{"compound": "HfCp2Me2 adsorbed on amorphous SiO2 with 4.1 F per nm²", "system": "0.69 intact molecules per nm²", "method": "r²SCAN+rVV10", "remark": "not checked against measurements; one small patch, and a learned potential made the glass; the surface is metastable, as it has a lower form", "adsorption energy (negative if bound) [eV]": -0.69}